Simulation summary

Within hybrid DFT (HSE06), a substitutional silver impurity at the germanium site in zinc blende Ge0.5Si0.5 (ordered model, charge -1) (remark: rough, as its electronic state depends on the k-points; the force constants are rough) is found to have an Ag–Si stretching force constant for the 4 nearest Si neighbors of 5.7 eV/Å².